DFT results

Compound, Symmetry, System, Theory, Remark, Result, observed
SnNbPb₂Se₆, "P4/mmm, no. 123", -, PBE, -, density ρ 6.333 g/cm^3; ⟨d_NN⟩ 2.732 angstrom; unit-cell parameter a 5.142 angstrom; length of lattice vector c 10.91 angstrom; average distance from the Se site to its 2 nearest neighbors 2.623 angstrom, -
AlInSb₂, "Cm, no. 8", -1% uniaxial strain along [001], PBEsol, -, atomic volume 31.7 A^3/atom, -
PdCo₃, "Imm2, no. 44", -3% uniaxial strain along [100], MEAM (force field), -, "ΔE vs. the undeformed cell 11.20 meV atom⁻¹; uniaxial stress (+ tensile, − compressive) -9.986 GPa", -
Nb₂V₂Pt₄O₁₃, "Imm2, no. 44", -, PBE+U, -, formation energy -1.65 eV per atom, -
AlGa₃As₄, "R3m, no. 160", -, PBEsol, -, formation energy -0.35 eV per atom, -
wurtzite indium arsenide, -, -, PET-MAD-S 1.6 (machine-learned potential), -, Hill shear modulus 26.84 GPa; E_Hill 69.48 GPa; stiffness matrix element C11 94.24 GPa; stiffness matrix element C12 41.72 GPa; stiffness matrix element C13 30.85 GPa; stiffness matrix element C33 111.7 GPa, "InAs (F-43m): shear modulus 28 GPa, Young's modulus 74 GPa"
NbTaC₂, "P-6, no. 174", -, PET-OMat-S (machine-learned potential), -, atomic volume 12.4 A^3/atom, -
Na3ClI2, P-3m1, -, PBE+D3, -, effective mass of electrons 0.33 m_e, -
NbW3S7Se, Pm, -1% uniaxial strain along [100], PBEsol, -, average DOS within approximately ±0.4 eV of the Fermi level 0.233 states/eV per atom, -
Nb2O5, Pmmn, on the lattice of V2O5, HSE06, -, theoretical electronic band gap 3.83 eV, unstrained Nb2O5 (amorphous): band gap 3.4 eV
CaCu5-type LaCo5, P6/mmm, "+2% biaxial strain in the (0001) plane, other dimensions held", PBEsol, doubtful, ΔE vs. the undeformed cell 10.64 meV atom⁻¹, -
anti-CdCl2-type caesium oxide, -, +1.2% biaxial strain in the (0001) plane, r2SCAN+D3(BJ), without LO-TO splitting, highest-frequency Γ mode without LO–TO splitting 272 cm^-1, -